{"formula": "second intermediate in the aqueous cleavage of the In-O bond of In(OH)2(H2O)-OIn(OH)2(H2O) (a cluster model of In2O3) by HO2⁻ (keeping its O-O bond)", "case": "3 further explicit waters, etchant at 1 mol/L, a path on which the metal first binds the new group; at this point: with the bond whole and a new group other than water on the metal", "xc": "ωB97M-V/SMD//B3LYP-D4", "WBI(In–O_leaving)": 0.39, "charge of the central In in Knizia's intrinsic atomic orbital scheme [e]": 1.56, "leaving O atom charge (IAO) [e]": -0.92}